Simulation summary

Compound, Symmetry, System, Functional, Remark, Result
4H-SiC, #186, "Ga_Si-Mg_Si complex, 4H polytype, charge -1, spin 1, on the hexagonal site of Si and the quasi-cubic site of Si, about C1 symmetry, nucleus: C with 2 Si at 1.81 to 1.82 Å, 1 Ga at 1.98 Å and 1 Mg at 2.11 Å, with the most spin", r2SCAN on HSE06 geometries, the ground state is unsure, site spin magnetisation (Voronoi-cell integration) 0.542 electrons
zinc-blende Si0.5Ge0.5, -, "Zn_i defect, an ordered alloy, charge +1, spin 1/2, about Td symmetry, nucleus: Si with 4 Ge at 2.41 to 2.47 Å and 1 Zn at 2.50 Å, 2.5 Å from the atom with the most spin, mean of 4 alike", HSE, -, site spin magnetisation (Voronoi-cell integration) 0.023 electrons; local s-channel spin population (PAW-sphere projection) 0.006 electrons; p-orbital spin population in the atom's PAW sphere -0.003 electrons; Nd↑ − Nd↓ in the atom's PAW sphere 0.006 electrons
Si-I, -, "Cl_i defect, charge 0, spin 1/2, about C2 symmetry, nucleus: Si with 4 Si at 2.33 to 2.36 Å, 5.51 Å from the atom with the most spin, mean of 4 alike", HSE, the cell is far too small for this state; sensitive to the k-mesh, site spin magnetisation (Voronoi-cell integration) 0.006 electrons; local s-channel spin population (PAW-sphere projection) 0.002 electrons
HfO2, Pca21, "La on Hf's site, charge 0, spin 1/2, about C1 symmetry, nucleus: Hf with 7 O at 2.04 to 2.25 Å, 3.13 Å from the atom with the most spin", r2SCAN on HSE06 geometries, "a lower, rearranged state exists; the electron may be partly the host's own", site spin magnetisation (Voronoi-cell integration) -0.005 electrons
ordered Hf0.5Zr0.5O2, #7, "F_O-F_O complex, polar orthorhombic phase, Hf and Zr in alternate (001) planes, charge -1, spin 1/2, on the O site with 1 Hf and 2 Zr at a mean 2.11 Å and the O site with 1 Hf and 2 Zr at a mean 2.11 Å, about C1 symmetry, nucleus: F with 1 Hf at 2.19 Å, 2 Zr at 2.20 to 2.34 Å and 1 O at 2.49 Å, part of the defect, 2.2 Å from the atom with the most spin", PBEsol on HSE06 geometries, this charge is never the stable one, site spin magnetisation (Voronoi-cell integration) 0.053 electrons
monoclinic ZrO2, -, "Cl_O-Mg_Zr complex, charge -2, spin 1/2, on the O site with 3 Zr at a mean 2.09 Å, about C1 symmetry, nucleus: Zr with 7 O at 2.07 to 2.27 Å, 3.18 Å from the atom with the most spin", HSE, -, site spin magnetisation (Voronoi-cell integration) 0.176 electrons; local s-channel spin population (PAW-sphere projection) 0.011 electrons; p-orbital spin population in the atom's PAW sphere 0.001 electrons; Nd↑ − Nd↓ in the atom's PAW sphere 0.123 electrons; f-orbital spin population in the atom's PAW sphere 0.001 electrons
β-Si3N4, -, "C_Si-Ti_Si complex, charge +1, spin 1/2, about C1 symmetry, nucleus: Si with 4 N at 1.72 to 1.73 Å, 1.72 Å from the atom with the most spin, the lower in isotropic coupling's size of 2 such", r2SCAN on HSE06 geometries, -, site spin magnetisation (Voronoi-cell integration) 0.007 electrons